## AgPtCu [P4/nmm]
PBEsol+SOC results
average DOS within approximately ±0.2 eV of the Fermi level: 0.442 states/eV per atom

## Mn4GaAl [Cmmm], -2.4% biaxial strain in the (001) plane
r2SCAN+rVV10 results
average DOS within approximately ±0.2 eV of the Fermi level: 0.940 states/eV per atom
ΔE vs. the undeformed cell: 20.42 meV per atom
average in-plane stress (tensile positive): -12.94 GPa

## Y3PdAl3Ge2 [P-62m]
PBEsol results
average DOS within approximately ±0.2 eV of the Fermi level: 0.440 states/eV per atom
VRH shear modulus G: 61.19 GPa
isotropic Young's modulus in the Voigt–Reuss–Hill (VRH) scheme: 151.5 GPa
C11: 151.7 GPa
C12: 65.74 GPa
C13: 63.07 GPa

## epsilon-Ti2N [P42/mnm]
WC results
average DOS within approximately ±0.2 eV of the Fermi level: 0.492 states/eV per atom

## Sn2ZnN [P6_3/mmc]
HSE06 results
remark: doubtful
average DOS within approximately ±0.2 eV of the Fermi level: 0.321 states/eV per atom

## AlSb [P6_3/mmc]
TM results
remark: doubtful
average DOS within approximately ±0.2 eV of the Fermi level: 0.326 states/eV per atom

## ordered YFe2Si1.5Ge0.5 [Amm2], -1.2% isotropic strain within the (001) plane
PBEsol results
average DOS within approximately ±0.2 eV of the Fermi level: 1.003 states/eV per atom
ΔE vs. the undeformed cell: 3.333 meV per atom
average in-plane stress (tensile positive): -2.841 GPa

## Sc4GeSe2O [P2/m]
r²SCAN results
average DOS within approximately ±0.2 eV of the Fermi level: 0.408 states/eV per atom

## PtNiSi4 [R-3m]
OFR2 results
average DOS within approximately ±0.2 eV of the Fermi level: 0.314 states/eV per atom

## HfTi2Ru [P4/mmm]
HSE06 results
average DOS within approximately ±0.2 eV of the Fermi level: 0.821 states/eV per atom
average Fermi velocity: 3.550 10⁵ m/s

## ZrAuZn4 [P6/mmm], +1.6% (11-20) biaxial strain, out-of-plane dimension fixed
PBEsol results
average DOS within approximately ±0.2 eV of the Fermi level: 0.412 states/eV per atom
ΔE vs. the undeformed cell: 6.815 meV per atom
average in-plane stress (tensile positive): 4.146 GPa

## Sr2Au3Ge [R-3m], -1.5% isotropic strain within the (0001) plane
HISS results
average DOS within approximately ±0.2 eV of the Fermi level: 0.404 states/eV per atom
ΔE vs. the undeformed cell: 1.789 meV per atom
average in-plane stress (tensile positive): -0.859 GPa

## Ti3VCN3 [Pmm2]
r²SCAN results
average DOS within approximately ±0.2 eV of the Fermi level: 0.430 states/eV per atom

## NbNi3 [P6_3/mmc]
r²SCAN results
average DOS within approximately ±0.2 eV of the Fermi level: 0.534 states/eV per atom

## Nb3TiC2Ge2 [P3m1]
optB88-vdW results
average DOS within approximately ±0.2 eV of the Fermi level: 0.511 states/eV per atom

## W2Nb3C5 [P-6m2], in the unit cell of W2Mo3C5
WC results
average DOS within approximately ±0.2 eV of the Fermi level: 0.475 states/eV per atom

## PdZnAgCu [P4mm]
PBEsol results
average DOS within approximately ±0.2 eV of the Fermi level: 0.332 states/eV per atom
average Fermi velocity: 7.814 10⁵ m/s
VRH shear modulus G: 32.76 GPa
isotropic Young's modulus in the Voigt–Reuss–Hill (VRH) scheme: 91.35 GPa
C11: 152.6 GPa
C12: 134.4 GPa

## BaMgGa3 [I-4m2]
AM05 results
average DOS within approximately ±0.2 eV of the Fermi level: 0.351 states/eV per atom

## MoCd4 [Im-3m], in the unit cell of MoIn4
LDA results
average DOS within approximately ±0.2 eV of the Fermi level: 0.798 states/eV per atom
spin polarization near the Fermi level: -32.35 %
maximum spin magnetic moment on a single atom: 1.221 μ_B

## MnCuP4 [P2/m]
TM results
average DOS within approximately ±0.2 eV of the Fermi level: 0.360 states/eV per atom

## Fe2P-type Pd2Ge, +2% isotropic strain within the (0001) plane
HISS results
average DOS within approximately ±0.2 eV of the Fermi level: 0.176 states/eV per atom
ΔE vs. the undeformed cell: 4.784 meV per atom
average in-plane stress (tensile positive): 1.770 GPa

## ZrIrCoAl [F-43m], +1.2% isotropic strain within the (001) plane
PBEsol results
average DOS within approximately ±0.2 eV of the Fermi level: 0.384 states/eV per atom
average Fermi velocity: 3.588 10⁵ m/s
spin polarization near the Fermi level: 57.73 %
maximum spin magnetic moment on a single atom: 0.955 μ_B
ΔE vs. the undeformed cell: 3.373 meV per atom
average in-plane stress (tensile positive): 2.950 GPa

## BaSrCu3O5 [Amm2], -3% biaxial strain in the (001) plane
MS1 results
average DOS within approximately ±0.2 eV of the Fermi level: 0.205 states/eV per atom

## BePbGe2P4 [I-4]
HISS results
average DOS within approximately ±0.2 eV of the Fermi level: 0.368 states/eV per atom

## LiZrSe2 [P-3m1], +1.5% strain along [0001], no Poisson relaxation
WC results
average DOS within approximately ±0.2 eV of the Fermi level: 0.420 states/eV per atom
average Fermi velocity: 5.020 10⁵ m/s

## PtNiSi [F-43m], in the unit cell of PtPdSi
WC results
remark: doubtful
average DOS within approximately ±0.2 eV of the Fermi level: 0.594 states/eV per atom
average Fermi velocity: 5.129 10⁵ m/s
maximum spin magnetic moment on a single atom: 0.000 μ_B

## Cr2N [P6_3/mmc]
HSE06 results
average DOS within approximately ±0.2 eV of the Fermi level: 0.666 states/eV per atom

## C11b Ti2Pd
MS1 results
average DOS within approximately ±0.2 eV of the Fermi level: 0.577 states/eV per atom
average Fermi velocity: 4.526 10⁵ m/s

## NbNi2Al3 [P4/mmm]
LDA results
average DOS within approximately ±0.2 eV of the Fermi level: 0.404 states/eV per atom

## RuPtO4 [Cmmm], -1.2% biaxial strain in the (001) plane
r2SCAN+SOC results
average DOS within approximately ±0.2 eV of the Fermi level: 0.555 states/eV per atom
ΔE vs. the undeformed cell: 4.189 meV per atom
average in-plane stress (tensile positive): -5.307 GPa

## ordered MoSb0.5P0.5 [Pmn2_1]
r²SCAN results
average DOS within approximately ±0.2 eV of the Fermi level: 0.506 states/eV per atom

## Cu2Al [Cmc21]
r2SCAN-L results
average DOS within approximately ±0.2 eV of the Fermi level: 0.303 states/eV per atom